First-principles data

BaCaMn8As4 (barium calcium manganese arsenide) (P2/m) by HSE06 -> net magnetization 2.42 μB/atom
Sc4SiPS2 (Cccm) by PET-OMat-S (machine-learned potential) -> formation energy per atom -1.53 eV atom⁻¹
InAlTe2 (Cm), -1.5% uniaxial strain along [100] by HSE06 -> longest In–X distance (X = first-shell neighbor) 4.291 Å, strain averaged over the two transverse directions 0.595 %
PuRh2Si2 (plutonium rhodium silicide) (I4/mmm), under biaxial strain of +3% in the (100) plane, other dimensions fixed by r²SCAN (remark: not the ground state) -> net magnetization 1.11 μB/atom
HgZn7Se7Te (P3m1), uniaxial strain ∥ [0001]: +2% by Stillinger-Weber (force field) -> cell volume per atom 24.4 Å³ per atom
WMo5 intermetallic (P-3m1) by RPA@r2SCAN -> formation energy per atom -0.01 eV atom⁻¹
Nb3Zr2W3 intermetallic (Immm) by PET-MAD-S 1.6 (machine-learned potential) -> lowest optical-branch frequency at the BZ center (negative for an imaginary mode) 69.62 cm^-1
Fr2ZrH6 (P-3m1) by RS-DDH -> calculated direct gap Eg,dir 3.477 eV
AuTlI4 (gold thallium iodide) (C2/m) by HSEsol -> calculated direct gap Eg,dir 1.185 eV, median optical transition energy 4.150 eV
Ta3Pt2 intermetallic (I4/mmm) by AM05 -> calculated VBM–CBM gap 0.00 eV
tetragonal YNbO4 (I41/a), at 6 GPa by B3PW91 -> calculated VBM–CBM gap 5.73 eV [experiment: YNbO4 (C2/c) at ambient pressure: optical gap 4.3 eV (luminescence excitation spectrum)]
Lu2InGa2N5 (lutetium indium gallium nitride) (I4mm) by r²SCAN -> cell volume per atom 11.9 Å³ per atom
CaPt2Al intermetallic (P4/mmm) by MS-PBEl -> formation energy per atom -0.90 eV atom⁻¹
RuPt intermetallic (P4/mmm), [001], [100] shear strain component = +3.38% by LDA (VWN) -> average DOS within approximately ±0.2 eV of the Fermi level 1.393 states/eV per atom, avg. Fermi velocity vF 4.667 10⁵ m/s
Sc2CrPt9 intermetallic (P4/mmm) by vdW-DF2 -> net magnetization 0.19 μB/atom
C26H10F2N4S2 (P-1), at 2 GPa by HSE06+D3 -> longest H–X distance (X = first-shell neighbor) 1.082 Å, ΔV/V -11.20 %
IrNi12Ga3 intermetallic (P4/mmm) by PBEsol -> net magnetization 0.21 μB/atom
Re2Mo2S7Se (P3m1) by LDA (VWN) -> average DOS within approximately ±0.4 eV of the Fermi level 0.522 states/eV per atom
In3S4 (indium sulfide) (Fd-3m), (001)-plane biaxial strain: -1% by r²SCAN (remark: doubtful) -> strain energy per atom 0.865 meV/atom
ScMn2Ga4 (I4/mmm) by PBEsol (remark: without LO-TO splitting) -> top zone-centre optical mode 299 cm^-1
MgAg2SnSe4 (magnesium silver tin selenide) (I-4) by PET-MAD-S 1.6 (machine-learned potential) -> cell volume per atom 27.4 Å³ per atom
LaCoGe (lanthanum cobalt germanide) (P4/nmm), without spin polarization by vdW-DF-cx (remark: doubtful: it includes the strain energy of another functional's geometry) -> energy relative to the ferromagnetically initialized state 19.60 meV per Co atom
Na3Mn2BiO6 (sodium manganese bismuth oxide) (C2/m), at 15 GPa by r2SCAN-L -> net magnetization 0.00 μB/atom
Sc4GeSe3 (P2/c) by BEEF-vdW -> calculated VBM–CBM gap 0.00 eV